Computed values

DFT (r2SCAN) predicts that a complex of one oxygen vacancy and 2 hydrogen atoms near the interface of orthorhombic-phase Hf$_{0.5}$Zr$_{0.5}$O$_{2}$(100) on amorphous Al$_{2}$O$_{3}$ (a-Al$_{2}$O$_{3}$ side of interface 1, d = 0.0 Å) (remark: one site in one model; a metastable level in HSE06; the glass itself may hold the carrier; the same calculation in HSE06 missed its lab check) has a defect charge transition energy (+2/+1) above the valence band edge of orthorhombic Hf$_{0.5}$Zr$_{0.5}$O$_{2}$ of 4.05 eV and a defect charge transition energy (-1/-2) above the valence band edge of orthorhombic Hf$_{0.5}$Zr$_{0.5}$O$_{2}$ of 4.43 eV.
DFT (r2SCAN) gives oxygen at an interstitial site near the junction of orthorhombic-phase Hf$_{0.5}$Zr$_{0.5}$O$_{2}$(100) and amorphous SiO$_{2}$ (depth 1.3 Å in amorphous SiO$_{2}$ measured from interface 1, bonds to 1 O and 1 Si in the 0 charge state and to 1 Hf and 1 Si in the -2 state) (remark: one site in one model; the same calculation in HSE06 missed its lab check) a defect charge transition energy (0/-2) above the valence band edge of orthorhombic Hf$_{0.5}$Zr$_{0.5}$O$_{2}$ of 1.30 eV.